{"compound": "CaIrSn3(100) surface", "space_group": "I4mm", "system": "4.7 Å thick", "method": "r2SCAN+SOC", "surface energy σ [J/m^2]": 0.66}
{"compound": "NiSbAs", "space_group": "Pmn21", "system": "(010) surface, 9.8 Å film", "method": "HSE06", "remark": "doubtful: it includes the strain energy of another functional's geometry", "surface energy σ [J/m^2]": 1.04}
{"compound": "Ag4Cu(001) surface", "space_group": "Cmcm", "system": "6.0 Å thick", "method": "LDA", "remark": "doubtful: it includes the strain energy of another functional's geometry", "surface energy σ [J/m^2]": 1.54}
{"compound": "MgBeZnTe3(11-20) surface", "space_group": "P3m1", "system": "8.5 Å thick", "method": "PBEsol", "surface energy σ [J/m^2]": 0.31}